## silicon (dopant: boron, concentration: 10^18.9 atoms/cm³, growth temperature: 1050 °C)
VASP (PBEsol) results
log10 p (cm^-3): 18.90
acceptor ionization energy: 0.0263 eV
thermodynamic supersaturation: -0.322 eV

## MgTe–ZnTe alloy (45% ZnTe) doped with Li to 10^15.8 cm⁻³ and grown at 700 °C at anion share 1
HSE (33% exact exchange) defect energies in mass action results
log10 p (cm^-3): 15.76
log₁₀ of the concentration of compensating charges in cm⁻³: 13.27